Simulation summary

formula  case  method  remark  ω_harm [cm⁻¹]
a-SiO2 surface at a coverage of 4.1 OH/nm²  band of the bend of OH bonded to Hf and Si (mixed with the Si-O stretch of OH bonded to Si; one mode per cell) at the reacting site before the step O-H* + O-Hf(OMe)3* → (O)2Hf(OMe)2* + MeOH (earlier: Hf(OMe)4 monomer binds at O-H and loses OMe as MeOH), cell area 1.5 nm²  DFT-PBEsol  such values missed their lab check in r2SCAN+rVV10; one small patch, and a learned potential made the glass  884